| compound | space group | system | method | remark | result |
|---|---|---|---|---|---|
| InAl7N8 | Cm | Mn on Al's site, an ordered alloy, on the 4b site with 4 N neighbours at a mean 1.90 Å | r2SCAN with HSE06 band edges | such peaks were too low in GaN; this method missed its lab check on levels | emission peak if radiative (hole capture at charge -1) 1.92 eV |
| isolated neutral Ni–W diatomic system | - | lowest electronic state found, head-on collision, by centre-of-mass energy | scalar-relativistic Hartree-Fock | not checked against measurements; lacks spin-orbit coupling, which matters here | distance of closest approach (at 10 eV) 1.675 Å; distance of closest approach (at 30 eV) 1.340 Å; distance of closest approach (at 100 eV) 1.069 Å |
| a 5-atom Nb cluster on Cu(111) | - | unreacted with the surface | RPBE | the same calculation in r2SCAN+rVV10 missed its lab check | energy of the heaped or upright form less the flat-lying form 0.09 eV |
| amorphous InGaZnO_x (In/Ga/Zn molar ratio 2/2/1) | - | O atom (bonded to 1 In and 2 Ga; 3.29 Å from the defect) at interstitial H (charge +1; as a hydroxyl; nearest metals In at 2.6 Å, Ga at 2.6 Å, In at 2.7 Å, Ga at 2.7 Å and Ga at 3.0 Å) | HSE06 on r2SCAN geometries | such values missed their lab check; a learned potential made the glass | quadrupole coupling C_Q of ¹⁷O 5.79 MHz |
| SiH3Cl* dissociation into SiH3* and Cl* on the Si-terminated (112) surface of tetragonal MoSi2 with 12.1 preadsorbed O atoms per nm² | - | 1.24 nm² cell | harmonic transition-state theory on optB88-vdW//rev-vdW-DF2 | the same calculation in rev-vdW-DF2 missed its lab check on clean surfaces' barriers; the layer has a lower arrangement that the search missed; the surface itself rearranges; may include a further rebuilding of the surface | log10 of the reaction probability per collision from the gas (300 °C, if the layer doesn't block it) -8.7 |
| amorphous InGaZnO_x (In/Ga/Zn molar ratio 3/1/1) | - | O atom (bonded to 2 Ga and 1 Zn; to 2 In, 1 Ga and 1 Zn without the defect; 2.32 Å from the defect) at interstitial H (charge -1; as H on metal; nearest metals In at 1.9 Å, In at 1.9 Å, Ga at 2.7 Å, Zn at 3.0 Å and Zn at 3.0 Å) | r2SCAN meta-GGA | such values missed their lab check; a learned potential made the glass; usually not the lowest form at this charge; includes a lasting rearrangement of the glass | quadrupole coupling C_Q of ¹⁷O 5.01 MHz; field-gradient asymmetry η 0.34 |
| solid Fe2(CO)6(S2) | - | molecular crystal, space group P-1, 2 formula units per primitive cell | rev-vdW-DF2 | - | shortest intermolecular Fe-O contact 3.88 Å |
| O vacancy near the interface between amorphous Al2O3 and bixbyite In2O3(001), Al2O3 on top | - | 7.3 Å into the bixbyite In2O3 from interface 1, total charge 0, reaction: the O vacancy + H2 → 2 H on its cations | r2SCAN+rVV10 + transition-state theory with a kT/h prefactor | one path at one site in one model; an end point may not be fully relaxed; may include a change elsewhere in the stack; not checked against measurements | log10 of the zero-point-corrected reverse rate per second (at 125 °C) -3.0; log10 of the zero-point-corrected reverse rate per second (at 400 °C) 3.7 |
| ordered Hf0.5Zr0.5O2 | Pc | Ge incorporated on the Hf sublattice (Ge_Hf), polar orthorhombic phase, Hf and Zr in alternate (001) planes, charge -1, spin 1/2, about C1 symmetry, nucleus: O with 1 Ge at 1.93 Å, 1 Hf at 2.07 Å and 1 Zr at 2.19 Å, 1.93 Å from the atom with the most spin | DD-PBE0 on HSE06 geometries | this charge is never the stable one | isotropic ¹⁷O hyperfine coupling a -52.8 MHz; axial ¹⁷O hyperfine coupling b (A∥ = a + 2b) -11.8 MHz; quadrupole coupling eQVzz/h of ¹⁷O -3.74 MHz; net spin on the atom (in its Voronoi cell) 0.074 electrons |
| pristine W(100) | - | one impact of a neutral 15 eV He atom, incident along the normal, on a line that passes 1.87 Å from W at the top and 1.94 Å from W at the top, slab at 0 K | r2SCAN molecular dynamics | one trajectory, not a mean | kinetic energy of the atoms that stay (at the run's end, after 97 fs) 0.66 eV; gain in potential energy (at the run's end, after 97 fs) 0.55 eV; energy carried off by the damping that stands for the surrounding solid (at the run's end, after 97 fs) 0.01 eV |
| V_O in a-In-Ga-O (In:Ga = 1:2) | - | 180-atom sample no. 8 | HISS | a learned potential made the glass; not checked against measurements; corrected for the glass's own relaxation; a lower path may be missing | long-range migration barrier from the deepest site (charge +2) 2.15 eV |
| Ga–As bond-breaking step in the wet etching of GaAs (modeled by the Ga(OH)2(H2O)-AsH2 cluster) by CH3COOH(aq) | - | 3 further explicit waters, etchant at 1 mol/L, a path on which the metal first binds the new group | PBE0-D3(BJ)/SMD//B3LYP-D4 | this method missed its lab check; includes the metal's uptake of water; the metal may hold too few waters | Gibbs energy of the reactant complex relative to the separated reactants (25 °C) -18.4 kJ/mol; Gibbs energy of the first transition state relative to the separated reactants (3 H transfers, 25 °C) 67.4 kJ/mol; Gibbs energy of the first intermediate relative to the separated reactants (with the bond whole and no new group other than water on the metal, 25 °C) 23.8 kJ/mol; Gibbs energy of the second transition state relative to the separated reactants (Ga-O forms and H transfer, 25 °C) 23.5 kJ/mol; Gibbs energy of the second intermediate relative to the separated reactants (with the bond whole and a new group other than water on the metal, 25 °C) 10.8 kJ/mol; Gibbs energy of the product complex relative to the separated reactants (25 °C) -1.0 kJ/mol |